Computed values

At the transition-state theory on rev-vdW-DF2//r²SCAN+rVV10 level, the reaction OMe* → O* + CH3* (ligand's decomposition on a metal; following MeOH → OMe* + H) on bare Ru(0001) surface (1.01 nm² slab cell) shows a log k (base 10, s⁻¹), 100 °C of -3.1, a log k (base 10, s⁻¹), 200 °C of 0.3, a log k (base 10, s⁻¹), 300 °C of 2.5 and a log k (base 10, s⁻¹), 400 °C of 4.1. According to transition-state theory on RPBE//r²SCAN+rVV10, the etch step (*O)2SiF(OH) + HF(g) + HF(g) → (*O)2SiF2 + HF(g) + H2O(g) (HF replacing OH, with a second HF as the proton's relay) on amorphous SiO₂ surface bearing 4.1 OH per square nanometre (Si site with initial d(Si–F) = 1.59 Å and d(Si–O) = 1.59, 1.61, 1.63 Å, 1.45 nm² supercell) (remark: r2SCAN+rVV10 missed its lab check on barriers; one patch of a glass that a learned potential made; one site of one small amorphous model; the products lie above the transition state; the reference surface relaxed to a lower form; the surface is metastable, as it has a lower form) has a log10 of the rate constant (s⁻¹) from the adsorbed state at 25 °C of -0.1 and a log10 of the rate constant (s⁻¹) from the adsorbed state at 250 °C of 4.9. According to transition-state theory on r²SCAN+rVV10, the reaction O-H* + SiMe3Cl → O-SiMe3* + HCl (first ligand exchange) on hydroxylated monoclinic HfO2(-111), with 2.3 terminal OH and 2.3 bridging OH per nm² (1.31 nm² cell) (remark: this method missed its lab check on barriers; a lower path may exist; the saddle may be that of another motion) has a base-10 logarithm of the rate constant (s⁻¹) at 100 °C, with an intermediate as the initial state of -0.9, a base-10 logarithm of the rate constant (s⁻¹) at 200 °C, with an intermediate as the initial state of 2.0, a base-10 logarithm of the rate constant (s⁻¹) at 300 °C, with an intermediate as the initial state of 3.9 and a base-10 logarithm of the rate constant (s⁻¹) at 400 °C, with an intermediate as the initial state of 5.3. At the transition-state theory on r²SCAN+rVV10 level, the reaction SiCl2(g) + H* → SiHCl2* (insertion in a surface bond) at a surface Si atom on H-covered Si(001)-2×1, strained by −3.0% in its plane (2.22 nm² cell) (remark: not checked against measurements) shows a log10 of the rate constant in s⁻¹ from the adsorbed state at 800 °C of 10.2 and a log10 of the rate constant in s⁻¹ from the adsorbed state at 1000 °C of 10.5. At the transition-state theory on rev-vdW-DF2//r²SCAN+rVV10 level, the reaction CH3* + H* → CH4(g) (recombinative desorption) at two neighbouring top atoms (Ga-CH3 and Ga-H) on otherwise H-terminated GaN(0001) with one Sc atom substituted at the nearest equivalent top-layer site not bonded to the reaction site (0.75 ML H coverage, 1.05 nm² surface cell) (remark: r2SCAN+rVV10 missed its lab check on barriers; the surface rearranged as it relaxed) shows a log k (base 10, s⁻¹), 700 °C of -3.9, a log k (base 10, s⁻¹), 900 °C of -1.0 and a log k (base 10, s⁻¹), 1100 °C of 1.1. According to transition-state theory on rev-vdW-DF2//r²SCAN+rVV10, the reaction N-H* + SiPh(OMe)3 → N-SiPh(OMe)2* + MeOH (first ligand exchange) on β-Si₃N₄(0001) with 6.0 surface NH₂ and 6.0 surface NH species per square nanometre (1.50 nm² slab cell) (remark: r2SCAN+rVV10 missed its lab check on barriers; a higher saddle may lie on the way) has a log10 of the rate constant in s⁻¹ from the adsorbed state at 100 °C of -0.8, a log10 of the rate constant in s⁻¹ from the adsorbed state at 200 °C of 1.9, a log10 of the rate constant in s⁻¹ from the adsorbed state at 300 °C of 3.7 and a log10 of the rate constant in s⁻¹ from the adsorbed state at 400 °C of 5.0. According to transition-state theory on ωB97M-V//r²SCAN+rVV10, the reaction O-H* + Hf(MeCp)2Me(OMe) → O-Hf(MeCp)2(OMe)* + CH4 (first ligand exchange) on hydroxylated α-Al2O3(0001), with 15.3 bridging OH per nm² (1.37 nm² cell) (remark: r2SCAN+rVV10 missed its lab check on barriers) has a log10 of the rate constant in s⁻¹ from the adsorbed state at 100 °C of -11.4, a log10 of the rate constant in s⁻¹ from the adsorbed state at 200 °C of -6.2, a log10 of the rate constant in s⁻¹ from the adsorbed state at 300 °C of -2.8 and a log10 of the rate constant in s⁻¹ from the adsorbed state at 400 °C of -0.5. According to transition-state theory on r²SCAN+rVV10, the reaction C (second layer) + Si (top layer) → C (top layer) + Si (second layer) (direct exchange between the top two layers; the two bonded atoms swap places directly, with no adatom or vacancy to help) on H-terminated Si(001)-(2×1) under −1.5% biaxial strain (2.29 nm² slab cell) (remark: not checked against measurements; a spin crossing wasn't calculated; a structure isn't fully relaxed; its electronic state is in doubt) has a log k (base 10, s⁻¹), 400 °C of -10.0, a log k (base 10, s⁻¹), 600 °C of -4.6, a log k (base 10, s⁻¹), 800 °C of -1.2 and a log k (base 10, s⁻¹), 1000 °C of 1.2.